Within PBE, Pb2NbSnO6 (No. 123) (remark: doubtful: it includes the strain energy of another functional's geometry) is found to have a formation energy of -1.58 eV/atom.
Within r2SCAN, a two-dimensional (2D) nanosheet of PbBi2Te4 is found to have a formation energy of -0.32 eV/atom.